* orthorhombic AlGd3O6 (Cmc2_1), at T = 600 K: DFT (r2SCAN) 50% thermal conductivity accumulation frequency 54 cm^-1, 90% thermal conductivity accumulation frequency 222 cm^-1
* In2(O2)F6 (Fmmm): r2SCAN+rVV10 (remark: has imaginary modes; without LO-TO splitting) maximum zone-center phonon frequency (no LO-TO splitting) 1614 cm^-1
* rhombohedral N2SrZr (R-3m): DFT (r2SCAN) implicit (volume expansion) part of the temperature derivative of the energy gap at 300 K 0.05 meV/K, lattice expansion contribution to the zero-point renormalization of the band gap 9 meV, thermal expansion contribution to the band gap renormalization at 300 K (including zero-point expansion) 20 meV
* rhombohedral F6MgRu (R-3): hybrid DFT (HSE06) clamped-ion dielectric permittivity ε(∞) 2.39, refractive index 1.54, birefringence 0.012, sub-gap reflectivity R 0.046, electronic polarizability αe 7.56 Å³ per formula unit
* orthorhombic VO (vanadium monoxide) (Pmmn), at T = 600 K: r2SCAN+U 50% thermal conductivity accumulation frequency 136 cm^-1, 90% thermal conductivity accumulation frequency 244 cm^-1
* tetragonal AlHf2Pt2Sb (I-42d): r2SCAN + spin-orbit coupling (remark: The undoped crystal's own electrons and holes change the coefficient by 10 μV/K or more up to 10¹⁸ per cm³ at 900 K, and the second set's often at heavier doping and lower temperature too. Those values hang on the gap, and on giving electrons and holes the same relaxation time. HSE06 gives these bands a gap of 1.24 eV) undoped thermopower at 600 K with ∇T along a -172 μV/K, undoped thermopower at 900 K with ∇T along a -183 μV/K, thermoelectric power of the undoped crystal parallel to the c axis at 600 K -149 μV/K, thermoelectric power of the undoped crystal parallel to the c axis at 900 K -137 μV/K
* orthorhombic CaNb2O6 (calcium metaniobate) (Pbcn): DFT (r2SCAN) average frequency weighted by the Ca partial VDOS 212 cm^-1, average frequency weighted by the Nb partial VDOS 254 cm^-1, average frequency weighted by the O partial VDOS 437 cm^-1
* rucklidgeite (PbBi2Te4) (R-3m): r2SCAN+rVV10 (remark: without LO-TO splitting) maximum zone-center phonon frequency (no LO-TO splitting) 143 cm^-1
* B2 potassium chloride: r2SCAN and r2SCAN+rVV10 static εr 6.5; vs measured: KCl (sylvite, Fm-3m): static permittivity 4.75 (at 400 MHz)
* orthorhombic GaSbO4 (gallium antimonate) (Cmmm), at T = 600 K: DFT (r2SCAN) cubic-to-harmonic force ratio in percent at classical thermal displacements 17, percentage of the inverse lifetime of heat-carrying phonons due to four-phonon collisions 9, wave-like tunneling share of κL in percent 3
* monoclinic NbOI2 (niobium oxide diiodide) (C2), electron transport: HSE06 + spin-orbit coupling Seebeck coefficient α for a doping density of 1e+18/cm³ at 600 K -662 μV/K, Seebeck coefficient α for a doping density of 1e+19/cm³ at 600 K -464 μV/K, Seebeck coefficient α for a doping density of 1e+20/cm³ at 600 K -268 μV/K, Seebeck coefficient α for a doping density of 1e+21/cm³ at 600 K -85 μV/K
* monoclinic O4SeTe (Cc), electron transport: r2SCAN + spin-orbit coupling Seebeck coefficient α for a doping density of 1e+18/cm³ at 300 K -598 μV/K, Seebeck coefficient α for a doping density of 1e+19/cm³ at 300 K -400 μV/K, Seebeck coefficient α for a doping density of 1e+20/cm³ at 300 K -206 μV/K, Seebeck coefficient α for a doping density of 1e+21/cm³ at 300 K -48 μV/K
* monoclinic B4FeO7 (P2_1/m): r2SCAN+U pressure coefficient of the highest-frequency mode 3.9 cm-1/GPa, γi of the highest-frequency mode 0.75, minimum mode Grüneisen parameter for frequencies at or above 50 cm-1 -2.8, bulk modulus 228 GPa
* orthorhombic O7Ti2Zn3 (Cmc2_1), at T = 300 K: DFT (r2SCAN) lattice thermal conductivity along the a axis within a single 100 nm grain 1.9 W/m-K, b-axis lattice thermal conductivity of a single 100 nm grain 2.6 W/m-K, c-axis lattice thermal conductivity of a single 100 nm grain 2.6 W/m-K
* tetragonal Bi2Ni4Sb2Zr3 (I-42m), p-type carriers: HSE06 + spin-orbit coupling Seebeck coefficient α for a doping density of 1e+18/cm³ at 600 K 496 μV/K, Seebeck coefficient α for a doping density of 1e+19/cm³ at 600 K 402 μV/K, Seebeck coefficient α for a doping density of 1e+20/cm³ at 600 K 209 μV/K, Seebeck coefficient α for a doping density of 1e+21/cm³ at 600 K 76 μV/K
* trigonal LaO6Rh2 (P-31m), at T = 300 K: DFT (r2SCAN) 50% thermal conductivity accumulation frequency 76 cm^-1, 90% thermal conductivity accumulation frequency 278 cm^-1
* monoclinic BBaS4Y (P2_1/m): DFT (r2SCAN) (remark: has imaginary modes) most imaginary phonon frequency -80 cm^-1, frequency of the highest phonon mode 661 cm^-1, highest zone-center longitudinal optical phonon frequency 661 cm^-1
* tetragonal Ba2FO3Rh (P4/nmm): DFT (r2SCAN) average frequency weighted by the Ba partial VDOS 108 cm^-1, average frequency weighted by the Rh partial VDOS 217 cm^-1, average frequency weighted by the O partial VDOS 355 cm^-1, average frequency weighted by the F partial VDOS 170 cm^-1
* tetragonal AgCdCuGeSe4 (I-4), electron transport: r2SCAN + spin-orbit coupling (remark: The undoped crystal's own electrons and holes change the coefficient by 10 μV/K or more up to 10¹⁸ per cm³ at 600 K and up to 10¹⁹ at 900 K, and the second set's often at heavier doping and lower temperature too. Those values hang on the gap, and on giving electrons and holes the same relaxation time. r2SCAN usually makes a gap too narrow. HSE06 gives these bands a gap of 0.76 eV) Seebeck coefficient α for a doping density of 1e+18/cm³ at 600 K -115 μV/K, Seebeck coefficient α for a doping density of 1e+19/cm³ at 600 K -99 μV/K
* La3NiInS7 (P63): DFT (r2SCAN) compressive thermal stress along a per unit temperature rise in a fixed cell at 300 K 1.5 MPa/K, b-axis thermal pressure coefficient at 300 K 1.5 MPa/K, thermal pressure coefficient along the c axis at 300 K 1.6 MPa/K
* rhombohedral BaCr2K2O8 (R-3m), electron transport: r2SCAN + spin-orbit coupling Seebeck coefficient α for a doping density of 1e+18/cm³ at 900 K -839 μV/K, Seebeck coefficient α for a doping density of 1e+19/cm³ at 900 K -641 μV/K, Seebeck coefficient α for a doping density of 1e+20/cm³ at 900 K -443 μV/K, Seebeck coefficient α for a doping density of 1e+21/cm³ at 900 K -244 μV/K
* Ag2ZnSiO4 (I-4): DFT (r2SCAN) average frequency weighted by the Ag partial VDOS 72 cm^-1, average frequency weighted by the Zn partial VDOS 183 cm^-1, average frequency weighted by the Si partial VDOS 563 cm^-1, average frequency weighted by the O partial VDOS 467 cm^-1
* orthorhombic CrS3Th (Pnma): DFT (r2SCAN) one-dimensional r.m.s. amplitude of vibration of chromium atoms at 0 K 0.050 Å, one-dimensional r.m.s. amplitude of vibration of thorium atoms at 0 K 0.032 Å, one-dimensional r.m.s. amplitude of vibration of sulfur atoms at 0 K 0.051 Å
* pseudowollastonite-type BaGeO3 (C2/c), at 300 K: DFT (r2SCAN) lattice thermal conductivity along the a axis within a single 100 nm grain 1.4 W/m-K, b-axis lattice thermal conductivity of a single 100 nm grain 1.4 W/m-K, c-axis lattice thermal conductivity of a single 100 nm grain 2.0 W/m-K